First-principles data

r2SCAN predicts that TaRhGe (P-6m2) has a reflectivity for light of wavelength 450 nm of 64 %, a reflectivity for light of wavelength 550 nm of 53 %, a reflectivity for light of wavelength 633 nm of 57 % and a reflectivity for light of wavelength 650 nm of 57 %.